Simulation summary

* Ca1 Fe1 La1 O6 Sb1 (space group P1, No. 1): r2SCAN+U largest atomic moment 3.43 μB, magnetisation 0.00 T, lead of parallel spins over the best other order -9 meV per magnetic atom
* zinc-blende AlP (space group F-43m): AFQMC on cohesion (against r2SCAN) correction by AFQMC to the cohesive energy 0.09 eV per atom
* O6 V2 W1 (space group P42/mnm, No. 136): r2SCAN+rVV10 net magnetic moment 0.0 μB per atom
* B2 O6 Sr1 Ti1(10-14) (space group R-3, No. 148): DFT-r2SCAN surface energy 0.7 J/m²